Computed values

Within vdW-DF-cx, monoclinic CdInGaO₄ in Cm is found to have a computed largest eigenvalue gap in the neighborhood of the Fermi level of 0.338 eV and a computed energy separation between the highest filled and lowest empty states of 0.338 eV.
Within DFT-HSE06, orthorhombic ordered KLi₂As₀.₅Sb₀.₅ in Pmm2 is found to have a computed largest eigenvalue gap in the neighborhood of the Fermi level of 1.289 eV and a computed energy separation between the highest filled and lowest empty states of 1.289 eV.